Simulation summary

- In$_{2}$Ga$_{2}$SbAs$_{3}$ in Cm: PET-OMat-S (machine-learned potential) K$_{0}$ 50 GPa